RPBE//rev-vdW-DF2 gives CHC adlayer on the Ru/Si-terminated RuSi(110) surface (CsCl structure) (0.97 nm² cell) (remark: not checked against measurements) an integral formation energy per adsorbate at 1.0 nm⁻², CH4(g)/H2(g) references of 3.97 eV, an integral formation energy per adsorbate at 2.1 nm⁻², CH4(g)/H2(g) references of 3.92 eV, an integral formation energy per adsorbate at 4.1 nm⁻², CH4(g)/H2(g) references of 3.89 eV, an integral formation energy per adsorbate at 5.1 nm⁻², CH4(g)/H2(g) references of 4.09 eV, an integral formation energy per adsorbate at 6.2 nm⁻², CH4(g)/H2(g) references of 4.30 eV and an integral formation energy per adsorbate at 7.2 nm⁻², CH4(g)/H2(g) references of 4.42 eV.